First-principles data

| Formula | Space group | System | Theory | Result |
|---|---|---|---|---|
| IrSiP | No. 31 | - | GGA-PBEsol | shear modulus (VRH average) 125.0 GPa; E_Hill 312.1 GPa; ω_max(Γ) of the simulation cell 502.9 cm⁻¹; polycrystalline Poisson's ratio ν (Hill average) 0.248; polycrystalline longitudinal elastic wave velocity vl 6.340 km/s; polycrystalline transverse sound velocity 3.671 km/s |
| CsGdSeS | P2/c | 2 + 2 superlattice | MACE-MPA-0+D3(BJ) (machine-learned potential) | shear modulus (VRH average) 23.71 GPa; E_Hill 58.90 GPa; polycrystalline Poisson's ratio ν (Hill average) 0.242; polycrystalline longitudinal elastic wave velocity vl 3.590 km/s; polycrystalline transverse sound velocity 2.094 km/s; ΘD (elastic) 220.6 K |
| Ti2Ni3 | No. 63 | - | MACE-MPA-0 (machine-learned potential) | shear modulus (VRH average) 45.68 GPa; E_Hill 122.5 GPa; ω_max(Γ) of the simulation cell 233.9 cm⁻¹; polycrystalline Poisson's ratio ν (Hill average) 0.340; polycrystalline longitudinal elastic wave velocity vl 5.192 km/s; polycrystalline transverse sound velocity 2.555 km/s |
| PtPdNiAl | No. 47 | - | PET-OMat-S (machine-learned potential) | shear modulus (VRH average) 71.96 GPa; E_Hill 191.2 GPa; ω_max(Γ) of the simulation cell 266.7 cm⁻¹; polycrystalline Poisson's ratio ν (Hill average) 0.329; polycrystalline longitudinal elastic wave velocity vl 4.907 km/s; polycrystalline transverse sound velocity 2.479 km/s |